Computed values

Compound, Case, Method, Remark, Result
surface reaction SiH₂I₂(ad) → SiHI₂(ad) + H(ad) on the Si termination of tetragonal MoSi₂(112) in the presence of preadsorbed Si (16.9 atoms per nm²), lateral cell area: 1.24 nm², harmonic transition-state theory on RPBE//rev-vdW-DF2, "the layer has a lower arrangement that the search missed; the surface itself rearranges; counts from the reactant's rearranged layer; a lower path, on which other bonds change too, may exist", log10 of the reactive sticking coefficient at 300 °C -10.1
reaction Al(CH3)3* → Al(CH3)2* + CH3* on Al-terminated θ-CuAl2(001) precovered with 2.2 hfac per nm², "1.83 nm² cell, hfac: hexafluoroacetylacetonate", harmonic transition-state theory on RPBE//rev-vdW-DF2, "the surface itself rearranges; counts from the reactant's rearranged layer; the search may have missed a lower arrangement of the layer; may be too fast, as any rise to the separated fragments isn't counted", decadic logarithm of the reactive sticking coefficient at 300 °C in the absence of blocking by the layer -20.8
reaction Ru(tmm)(CO)3* → Ru(CH2C(CH)CH2)(CO)3* + H* on Ru(0001) precovered with 7.5 H per nm², "1.59 nm² cell, tmm: trimethylenemethane", harmonic transition-state theory on RPBE//rev-vdW-DF2, "may be too fast, as any rise to the separated fragments isn't counted", decadic logarithm of the reactive sticking coefficient at 300 °C in the absence of blocking by the layer -0.4
reaction MoCp(CO)2(NO)* → Mo(cyclo[CCHCHCHCH])(CO)2(NO)* + H* on Mo(110) precovered with 1.7 (Cp) per nm², lateral cell area: 1.75 nm², harmonic transition-state theory on RPBE//rev-vdW-DF2, "the barrier may be too high, as the path starts above the reactants' lowest state; may be too fast, as any rise to the separated fragments isn't counted", decadic logarithm of the reactive sticking coefficient at 300 °C in the absence of blocking by the layer -1.6